Calculated properties

[DFT-PBEsol] ordered ZnS0.25Te0.75 (space group I-42m) (remark: doubtful): average ε∞ = 8.483, mean long-wavelength refractive index = 2.913
[DFT-r2SCAN] Br2 Ca1 Zn1 (space group R-3m), cell parameters taken from CaHgBr2: average ε∞ = 3.078, mean long-wavelength refractive index = 1.754, ne − no = -0.158
[DFT-PBEsol] zinc-blende magnesium selenide, biaxial ε∥ = +1.2%, (111) plane: average ε∞ = 4.738, mean long-wavelength refractive index = 2.177, ne − no = -0.003; vs observed: unstrained MgSe (phase not stated): refractive index = 2.44 (at 589 nm); unstrained MgSe (rock-salt, Fm-3m): electronic permittivity = 5.95
[DFT-PBEsol] Li3 P2 Sb1 Sr3 (space group P-62m) (remark: doubtful): average ε∞ = 8.964, average κL at room temperature = 2.728 W/m-K, lattice thermal conductivity κ⊥ (normal to c) at room temperature = 2.245 W/m-K, c-axis component of the lattice thermal conductivity tensor at room temperature = 3.695 W/m-K, κl,avg (300 K, no isotope scattering) = 2.739 W/m-K, mean long-wavelength refractive index = 2.994
[r²SCAN+D3(BJ)-ATM] K2YBiSe2S2 (space group P2/m): average ε∞ = 5.873, mean long-wavelength refractive index = 2.424
[DFT-PBEsol] LaYTl2Te3S (space group Pm) (remark: doubtful): average ε∞ = 9.601, mean long-wavelength refractive index = 3.099
[DFT-r2SCAN] Sr2SnO4 (distrontium stannate) (space group Pbam): average ε∞ = 3.684, mean long-wavelength refractive index = 1.919
[HLE16] Ag2 Cd1 Se2 Si1 Te2 (space group C2) (remark: doubtful): average ε∞ = 6.175, mean long-wavelength refractive index = 2.485
[r²SCAN+D3(BJ)-ATM] MgAl2SeS3 (space group Cm): average ε∞ = 4.415, mean long-wavelength refractive index = 2.101
[BLYP] Be1 C1 N2 (space group I-42d): average ε∞ = 3.603, mean long-wavelength refractive index = 1.898, ne − no = 0.513
[DFT-PBEsol] I2 Pb2 S2 Sn1 (space group C2/m) (remark: doubtful): average ε∞ = 10.77, mean long-wavelength refractive index = 3.282
[DFT-PBEsol] Cd1 Cl1 I3 Rb2 (space group Immm): average ε∞ = 3.702, mean long-wavelength refractive index = 1.924
[DFT-r2SCAN] Cs1 K2 Nb2 O8 Y1 (space group P-3m1): average ε∞ = 3.090, mean long-wavelength refractive index = 1.758, ne − no = 0.014
[DFT-PBEsol] As3 Ba4 Bi1 In1 Tl3 (space group Cm) (remark: doubtful): average ε∞ = 14.87, mean long-wavelength refractive index = 3.857
[DFT-PBEsol] ordered MgSbS2Br0.5Cl0.5 (space group Cm): average ε∞ = 7.254, mean long-wavelength refractive index = 2.693
[DFT-PBEsol] In1 Na3 P2 (space group Ibam), biaxial ε∥ = -3%, (001) plane (remark: doubtful): average ε∞ = 8.026, mean long-wavelength refractive index = 2.833
[DFT-PBEsol] K2PdO2 (space group Immm): average ε∞ = 4.335, mean long-wavelength refractive index = 2.082
[DFT-PBEsol] Al2GeSe (space group I-42d), +3% biaxial strain in the (001) plane (remark: doubtful): average ε∞ = 11.37, mean long-wavelength refractive index = 3.372
[DFT (LDA)] TlTaF6 (space group Fm-3m): average ε∞ = 2.065, mean long-wavelength refractive index = 1.437, ne − no = 0.000
[DFT-PBEsol] BaNiO3 (space group P63mc), +2.4% uniaxial strain along [1-100] (remark: doubtful): average ε∞ = 6.265, mean long-wavelength refractive index = 2.503
[DFT-PBEsol] AgGaSe2 (silver selenogallate) (space group P42/m): average ε∞ = 5.346, mean long-wavelength refractive index = 2.312, ne − no = 0.282; vs observed: AgGaSe2 (I-42d): size of the birefringence = 0.033 (at 10600 nm); AgGaSe2 (chalcopyrite, I-42d): electronic permittivity = 6.8, refractive index = 2.57
[DFT-PBEsol] Br3 Cs2 Cu1 Fr2 (space group Cmmm): average ε∞ = 3.185, mean long-wavelength refractive index = 1.785
[DFT-r2SCAN] Br1 Cl1 Fr1 K1 (space group P2/m): average ε∞ = 2.449, mean long-wavelength refractive index = 1.565
[DFT-PBEsol] LaAgOSe (space group P4/nmm), -1% uniaxial strain along [001] (remark: doubtful): average ε∞ = 7.947, mean long-wavelength refractive index = 2.819